Relaxed structures from a DFT study of atomic F adsorbed on Si-terminated MnP-type RhSi(011) (axes b < a < c) precovered with 7.6 F per nm²

They can include metastable forms and reference structures, such as a clean host or a free molecule. Learned potentials proposed many of the starting structures, and made any amorphous part.

A slab (F12Rh48Si48), relaxed in rev-vdW-DF2 with the first 48 atoms held:
108
Lattice="13.2151 0 0 -5.5688 11.9845 0 0 0 22.5" pbc="T T F"
Si 12.645 1.027 6
Si 5.431 1.414 6
Si 7.949 4.023 6
Si 0.735 4.41 6
Si 3.253 7.019 6
Si 9.255 7.406 6
Si -1.443 10.016 6
Si 4.559 10.403 6
Rh 10.353 0.718 6.726
Rh 1.421 2.201 6.726
Rh 5.657 3.714 6.726
Rh 9.94 5.197 6.726
Rh 0.961 6.71 6.726
Rh 5.244 8.194 6.726
Rh -3.735 9.707 6.726
Rh 0.548 11.19 6.726
Rh 3.475 0.243 6.992
Rh 7.711 1.756 6.992
Rh -1.221 3.239 6.992
Rh 3.015 4.752 6.992
Rh 7.298 6.235 6.992
Rh -1.681 7.748 6.992
Rh 2.602 9.231 6.992
Rh 6.838 10.744 6.992
Si 3.701 2.543 7.718
Si 9.702 2.93 7.718
Si -0.995 5.539 7.718
Si 5.006 5.926 7.718
Si 7.524 8.535 7.718
Si 0.31 8.922 7.718
Si 2.828 11.531 7.718
Si -4.386 11.918 7.718
Si 0.161 2.173 8.795
Si 6.162 2.559 8.795
Si 8.68 5.169 8.795
Si 1.466 5.556 8.795
Si 3.984 8.165 8.795
Si -3.23 8.552 8.795
Si -0.712 11.161 8.795
Si 5.289 11.548 8.795
Rh 6.848 0.35 9.521
Rh 11.084 1.863 9.521
Rh 2.152 3.346 9.521
Rh 6.388 4.859 9.521
Rh -2.544 6.343 9.521
Rh 1.692 7.856 9.521
Rh 5.975 9.339 9.521
Rh -3.004 10.852 9.521
Rh 4.228 1.379 9.712
Rh 8.454 2.95 9.747
Rh 3.738 5.922 9.745
Rh 8.058 7.388 9.727
Rh -0.966 8.898 9.731
Rh 3.363 10.386 9.718
Rh 7.562 11.912 9.743
Rh -0.473 4.376 9.756
Si 9.132 0.717 10.474
Si 1.937 1.088 10.487
Si 4.401 3.706 10.46
Si 10.46 4.103 10.528
Si -0.263 6.702 10.476
Si 5.752 7.085 10.472
Si 8.257 9.704 10.53
Si 1.064 10.06 10.454
Si 0.885 3.423 11.636
Si -2.425 9.728 11.615
Si 5.602 0.407 11.685
Si 11.729 0.802 11.653
Si 6.932 3.785 11.685
Si 9.457 6.418 11.671
Si 2.277 6.804 11.679
Si 4.744 9.498 11.683
Rh 7.646 1.533 12.144
Rh 3.283 0.088 12.18
Rh -1.403 3.067 12.17
Rh 2.987 4.577 12.178
Rh 7.117 6.171 12.197
Rh 2.434 9.18 12.18
Rh 6.782 10.521 12.216
Rh -1.709 7.499 12.267
Rh 4.951 2.598 12.408
Rh 9.124 4.08 12.436
Rh 0.372 5.713 12.421
Rh -0.181 10.106 12.409
Rh 0.85 1.263 12.484
Rh 4.534 7.17 12.468
Rh 8.855 8.659 12.531
Rh 4.139 11.726 12.486
Si 6.536 8.323 13.111
Si 5.194 4.934 13.237
Si 0.545 7.989 13.286
Si 1.823 11.28 13.263
Si 9.537 1.893 13.678
Si 2.869 2.041 13.693
Si -3.626 10.702 13.698
F 11.085 2.352 14.198
F 2.392 3.54 14.277
Si -2.035 6.323 14.275
F 9.942 5.214 14.355
F -4.836 11.458 14.513
F -0.832 5.33 14.743
F 5.352 4.875 14.839
F 0.741 7.914 14.883
F -2.715 10.189 14.919
F 1.65 11.401 14.856
F 3.231 1.408 15.128
F 8.882 1.883 15.145
F -2.35 7.229 15.546
